First-principles data

Formula  Symmetry  System  Theory  Result
MgRh8  I4/mmm  -  DFT-r2SCAN  principal component of the electric field gradient at the magnesium site 0.12 ×10²¹ V/m²; magnesium electric field gradient (EFG) asymmetry parameter 0.00; magnitude of e²qQ/h at the Mg site 0.561 MHz; highest nuclear quadrupole resonance frequency of magnesium 0.168 MHz
C18H10Ca2CuO14  P-1  -  r2SCAN+rVV10  depth of the opposite-spin VBM below the overall VBM 0.25 eV; energy separation between the spin-up and spin-down conduction band minima 1.22 eV
AgNpO4  P21/c  237Np Mössbauer spectrum  DFT-r2SCAN  δIS (Np, rel. to NpAl2) -73 mm/s
Rb2C3O3N3H  #63  -  DFT-r2SCAN  principal component of the electric field gradient at the rubidium site 1.52 ×10²¹ V/m²; rubidium electric field gradient (EFG) asymmetry parameter 0.99; magnitude of e²qQ/h at the Rb site 4.92 MHz; highest nuclear quadrupole resonance frequency of rubidium 2.83 MHz; principal component of the electric field gradient at the hydrogen site 3.05 ×10²¹ V/m²; hydrogen electric field gradient (EFG) asymmetry parameter 0.17
Y2PdTe  #166  -  r2SCAN+rVV10  reflectivity at 450 nm 35 %; reflectivity at 550 nm 26 %; reflectivity at 633 nm 29 %; reflectivity at 650 nm 31 %
Ra4SnI4  #12  -  r2SCAN+rVV10  closest Ra–Sn contact distance 3.41 Å; closest Ra–I contact distance 3.58 Å
ScCoSi2  #71  -  DFT-r2SCAN  wavelength of the dip in reflectivity 570 nm; reflectance at the dip minimum 43 %
Rb2Y2TeS3  #156  -  r2SCAN+rVV10 shifted to the HSE06 gap  calculated E_onset − Eg 0.95 eV; photon energy at which the direct absorption coefficient reaches 10 μm⁻¹ 3.01 eV; linear absorption coefficient (direct transitions, 589 nm) 0.00 per μm; ideal solar cell efficiency for a 0.5 μm thick absorber with direct absorption only 5.2 %